Computed values

Q: What does DFT-r2SCAN give for ordered Hf0.5Zr0.5O2 (P-1)?
A: The cohesion energy calculated with SO coupling is 7.60 eV atom⁻¹.